Computed values

compound & symmetry & system & method & remark & result \\
\hline
system of two uncharged Lu atoms in free space & - & lowest electronic state found, head-on collision, by centre-of-mass energy & scalar-relativistic ωB97M-V & not checked against measurements & distance of closest approach (at 1 eV) 2.304 Å; distance of closest approach (at 3 eV) 2.059 Å; distance of closest approach (at 10 eV) 1.754 Å; distance of closest approach (at 30 eV) 1.477 Å; distance of closest approach (at 100 eV) 1.197 Å; distance of closest approach (at 300 eV) 0.968 Å \\
cluster of 3 Mg atoms on the clean β-Mo2N(001) surface & - & lowest form found, unreacted with the surface & r2SCAN+rVV10 & this method missed its lab check; the slab's magnetism may be an artefact & binding energy per atom against isolated adatoms (positive if bound) 0.25 eV; energy to detach one atom as an isolated adatom 0.41 eV; energy per atom relative to the bulk metal -0.30 eV; binding energy per atom against free atoms (positive if bound) 2.12 eV \\
amorphous In-Ga-Zn oxide (In:Ga:Zn = 1:2:1) & - & 13 O atoms (those within 4 Å of the defect) at an O vacancy (charge +2; the missing O was bonded to 2 In, 1 Ga and 1 Zn; nearest metals Ga at 2.1 Å, In at 2.3 Å, Zn at 2.6 Å, In at 3.1 Å and Zn at 3.3 Å) & r2SCAN & not checked against measurements; a learned potential made the glass; without the cell's charged background, about 0.2 eV higher per unit of positive charge & mean initial-state O 1s binding-energy shift (relative to the same atoms without the defect) 0.15 eV \\
4H-silicon carbide & P63mc & (C_{i} + Ga_{Si}) complex, 4H polytype, charge 0, Cs symmetry, atom: the defect's C, with 1 C, 2 Si and 1 Ga as neighbours & r2SCAN & - & single-atom (Einstein) wavenumber (stiffest axis, with all other atoms held) 1353 cm-1; single-atom (Einstein) wavenumber (middle axis, with all other atoms held) 533 cm-1; single-atom (Einstein) wavenumber (softest axis, with all other atoms held) 429 cm-1 \\